Computed values

an interface-adjacent O vacancy for o-HfO₂(100) on a-SiO₂ (distance into orthorhombic HfO₂ from interface 2: 1.8 Å, site with 3 Hf bonds) was studied in HISS (remark: one site in one model; a metastable level in HSE06; not converged with the cell's size; the same calculation in HSE06 missed its lab check), where its ε(0/-1) − E_VBM (orthorhombic HfO₂) equals 5.99 eV and its ε(-1/-2) − E_VBM (orthorhombic HfO₂) equals 5.86 eV.